Task: estimate the PBEsol result for the (001) surface of FeCo4 (C2/m) (10.5 Å film).
Answer: net spin moment 1.8 Bohr magnetons per atom

Task: estimate the PBE result for the (11-20) facet of MnCdPI (No. 156) (7.8 Å film) (remark: doubtful: the cells may differ in a second way, such as a distortion that only some of them made, so their differences needn't come from the stated change).
Answer: CBM depth below vacuum 4.7 eV

Task: estimate the PBEsol result for the (11-20) surface of Al2PSb (R3m) (4.1 Å film).
Answer: γ_surf 0.6 J m-2

Experimentally, Li3Sb (hexagonal, P63/mmc) has an electron affinity of 2.9 eV (n-type).
Task: estimate the LAK result for the (11-20) facet of Li3Sb (No. 194) (11.4 Å film).
Answer: CBM depth below vacuum 3.2 eV

Q: What does r2SCAN give for SnCSi10 (No. 8)?
A: The formation energy from the elements is 0.2 eV atom⁻¹.

Q: What does PBEsol give for MoSiC2 (No. 186)?
A: The density of states within about 0.4 eV of the Fermi energy is 0.461 states/eV per atom.

Q: What does PBEsol give for P substituting for Se (next to 3 Cu and 1 Zn) in CuZnSe2 (R3m) (7.14% P)?
A: The density of states within about 0.4 eV of the Fermi energy is 0.478 states/eV per atom.

Q: What does PBE give for a Sn_Al center (site 5 of 5) in WMoAl10 (No. 149) (1 in 30) (remark: doubtful: it includes the strain energy of another functional's geometry)?
A: The substitutional energy is 1.5 eV.